HSE06 hybrid DFT predicts that an O vacancy with added H near the interface of amorphous ZrO2 on amorphous Al2O3 (5.2 Å into the amorphous Al2O3 from interface 1) (remark: one site in one model; a nearby site is lower; a lower state of another sort isn't counted; a lower structure may be missing; the passivant doesn't stay bonded at the defect; includes a wider rearrangement of the stack; its depth differs with its charge; not checked against measurements) has an energy change on passivation, atoms exchanged with H2 molecules, Fermi level at midgap of amorphous ZrO2 (negative if exothermic) of -1.99 eV.